First-principles data

LDA run on ordered Sn0.75Ge0.25S0.25Se1.75 (Pm), 2D sheet, 1 monolayer finished: EA = 5.67 eV
HSE06@PBE run on ordered Si0.5Ge0.5 (Pmma), (100)-oriented surface, 9.9 Å thick hydrogen-passivated film finished: EA = 3.19 eV